Formula & Space group & lab value & Theory & Result \\
\hline
tetragonal LaYTe & I4/mmm & - & DFT-PBE & density 6.46 g cm⁻³; E$_{compound}$ − E$_{competing}$ phases 104 meV per atom; E$_{coh}$ 4.57 eV atom⁻¹; DOS at E$_{F}$ 1.09 per eV per atom \\
SrSc2Te4 & P2/m & - & r2SCAN+rVV10 & density 4.91 g cm⁻³; E$_{compound}$ − E$_{competing}$ phases 35 meV per atom; E$_{coh}$ 4.50 eV atom⁻¹ \\
trigonal LiCaCu$_{2}$P$_{2}$ & P-3m1 & - & DFT-r2SCAN & density 4.27 g cm⁻³; E$_{coh}$ 3.78 eV atom⁻¹; DOS at E$_{F}$ 0.43 per eV per atom \\
anti-rutile dititanium nitride & - & density = 4.91 g/cm³ (X-ray density) & r2SCAN+rVV10 & density 4.98 g cm⁻³; E$_{compound}$ − E$_{competing}$ phases -52 meV per atom; E$_{coh}$ 6.38 eV atom⁻¹; DOS at E$_{F}$ 0.45 per eV per atom \\
orthorhombic RhAsS & Pmn2$_{1}$ & RhAsS (pyrite type, Pa-3): density = 7.22 g/cm³ (298 K, X-ray density) & DFT-r2SCAN & density 6.90 g cm⁻³; E$_{compound}$ − E$_{competing}$ phases 33 meV per atom; E$_{coh}$ 4.47 eV atom⁻¹ \\
orthorhombic Li$_{2}$SnF$_{4}$ & Immm & - & r2SCAN+rVV10 & density 3.80 g cm⁻³; E$_{coh}$ 4.25 eV atom⁻¹ \\
cubic lithium zinc antimonide & F-43m & LiZnSb (GaGeLi type, P63mc): density = 5.222 g/cm³ & DFT-r2SCAN & density 5.05 g cm⁻³; E$_{compound}$ − E$_{competing}$ phases 10 meV per atom; E$_{coh}$ 2.31 eV atom⁻¹ \\
orthorhombic ordered Ba$_{0.5}$Sr$_{0.5}$AlSi & Pmm2 & - & DFT-r2SCAN & density 3.50 g cm⁻³; E$_{compound}$ − E$_{competing}$ phases 9 meV per atom; E$_{coh}$ 3.85 eV atom⁻¹; DOS at E$_{F}$ 0.45 per eV per atom \\